First-principles data

Pd/Pd(1 ML)/Cu(111) with the overlayer pseudomorphic, single adatom by r2SCAN+rVV10 (remark: this method missed its lab check on metal adatoms; the adatom is metastable, as it's lower once it enters or rearranges the surface; the added element's arrangement is assumed) -> adsorption energy from the free atom (negative if bound) -3.226 eV
a single C adatom on Ru(0001) by RPBE (remark: not checked against measurements) -> adsorption energy from the free atom (negative if bound) -7.322 eV
single tungsten adatom on tungsten (110) with copper on a quarter of the top-layer lattice sites by RPBE (remark: the same calculation in r2SCAN+rVV10 missed its lab check on metal adatoms; the added element's arrangement is assumed) -> adsorption energy from the free atom (negative if bound) -6.389 eV